Computed values

* cubic GaP, antimony substitutional on gallium (Sb_Ga), charge -1, spin 1/2, about C3v symmetry, nucleus: P with 3 Ga at 2.33 to 2.34 Å, 2.99 Å from the atom with the most spin: HSE06 (remark: the isotropic part lacks core polarization) isotropic hfcc a(³¹P) 595 MHz, ³¹P dipolar HFC A_dip (A∥ = A_iso + 2A_dip) 29.1 MHz